Simulation summary

Mo(110) on BeO(10−10) (wurtzite structure) was studied in r²SCAN+rVV10, where its spacing equals 2.29 Å. Within r²SCAN+rVV10, Ni(111)/polar orthorhombic hafnia-structured HfO2(110) is found to have a spacing of 1.84 Å.